DFT results

With DD-RSH-CAM, we obtain for a Ta interstitial defect in rhombohedral barium titanate (remark: the guest may have taken a host atom's site; this charge state isn't settled) a shortest Ta–O bond length, q = +5 of 1.86 Å, a shortest Ta–O bond length, q = +4 of 1.89 Å and a shortest Ta–O bond length, q = +3 of 1.88 Å.
Calculations on a Ta interstitial defect in wurtzite beryllium oxide with DFT-HSE06 (remark: the guest may have taken a host atom's site) yield a shortest Ta–O bond length, q = +4 of 1.86 Å, a shortest Ta–O bond length, q = +3 of 1.90 Å and a shortest Ta–O bond length, q = +1 of 1.96 Å.